DFT results

crystal & symmetry & theory & formation energy [eV per atom] \\
\hline
BaGa4Al3 & P4/mmm & r2SCAN & -0.26 \\